compound, space group, case, method, remark, result
orthorhombic BeMg4Si10O25, "Cmme, #67", -, DFT (r2SCAN), without LO-TO splitting, ω_max(Γ) 1241 cm^-1
rhombohedral BeGd6I12, "R-3, #148", -, DFT (r2SCAN), -, largest atomic magnetic moment 7.07 μ_B; saturation magnetisation μ_0M_s 0.00 T; magnetic energy difference ΔE = E_other − EFM (lowest-energy other order) -28 meV per magnetic atom
hexagonal AlLaTeO6, "P-6c2, #188", -, DFT (r2SCAN), -, bulk modulus K 150 GPa
rhombohedral InF3, "R-3c, #167", -, DFT (r2SCAN), -, total magnetic moment per atom 0.0 Bohr magnetons per atom
K2HfTe2Cl, P-3m1, -, r2SCAN+rVV10, the magnetic order is undecided, largest atomic magnetic moment 0.09 μ_B; saturation magnetisation μ_0M_s 0.01 T; Fermi-level spin polarization magnitude 15 %; magnetic energy difference ΔE = E_other − EFM (lowest-energy other order) 1 meV per magnetic atom
orthorhombic MnMg3O4, "Cmmm, #65", -, r2SCAN+U, -, formation energy -2.8 eV/atom
rhombohedral Ta3Ti, "R3m, #160", -, DFT (PBEsol), -, V/N 17 Å³/atom
orthorhombic Al2GaBO6, "Pna21, #33", gap: G0W0, "r2SCAN with the gap of G0W0@r2SCAN, with independent particles", -, largest principal refractive index in the long-wavelength limit 1.70; E0 (Wemple-DiDomenico model) 15.8 eV
hexagonal MoAlO3, "P63/mmc, #194", -, r2SCAN+U, -, calculated density 5.40 g/cm³; energy above the convex hull of competing phases 12 meV/atom
orthorhombic InSbS3(100) surface, "Pnma, #62", -, r2SCAN+rVV10, -, VBM depth below vacuum 6.1 eV
cubic IrPTe, "P213, #198", "temperature: 300, mass of: Te, mass: 137.4", "Boltzmann equation in r2SCAN, with Te's mass set to 137.4", -, "wave-like tunneling fraction of the lattice thermal conductivity at 300 K from the Boltzmann transport equation in r2SCAN with the mass of one element altered 0.18 %; r2SCAN BTE 4ph share of heat-carrying phonon scattering at T = 300 K with mass substitution on one element 4.8 %; mean free path above which phonons carry half of the heat at 300 K (Boltzmann transport equation, r²SCAN, altered mass for one element) 170.4 nm; lattice thermal conductivity along the a axis at 300 K from the Boltzmann transport equation in r2SCAN with the atomic mass of one element changed 37.10 W m⁻¹ K⁻¹; κL along b at 300 K (r2SCAN, phonon BTE, modified mass for one element) 37.10 W m⁻¹ K⁻¹; c-axis lattice thermal conductivity at 300 K from the Boltzmann transport equation in r2SCAN with the atomic mass of one element altered 37.10 W m⁻¹ K⁻¹"
monoclinic V6Ni4Bi2Ag3NaO24(10-1) surface, "C2/c, #15", -, r2SCAN+U, -, γ_surf 0.9 J m⁻²
monoclinic Co2ZnO4, "P2/m, #10", -, DFT (r2SCAN), -, calculated density 6.20 g/cm³; energy above the convex hull of competing phases 177 meV/atom; cohesive energy of the solid 4.51 eV/atom
triclinic HgSbF6, "P-1, #2", -, r2SCAN+rVV10, -, calculated density 5.80 g/cm³; energy above the convex hull of competing phases 100 meV/atom; cohesive energy of the solid 3.25 eV/atom
orthorhombic Cu3TeSe2, "Imm2, #44", spin-orbit: if heavy, "Eliashberg theory (on r2SCAN's linear response, with PBEsol's spin-orbit correction)", -, "superconducting critical temperature Tc from the isotropic Eliashberg equations 1.2 K; anisotropic Eliashberg Tc (r2SCAN, with any spin-orbit correction) 1.3 K; electron-phonon coupling constant λ 0.60; α²F-weighted log-average phonon energy from r2SCAN, including any correction for SOC 8.1 meV; Sommerfeld constant from r2SCAN with any spin-orbit coupling correction included 17.27 mJ/(mol K²); intrinsic London penetration depth from r²SCAN, with any correction for spin-orbit coupling 53 nm"
cubic ErDy6S8, "Fm-3m, #225", -, isotropic Eliashberg theory in r2SCAN, -, superconducting critical temperature Tc from the isotropic Eliashberg equations 0.3 K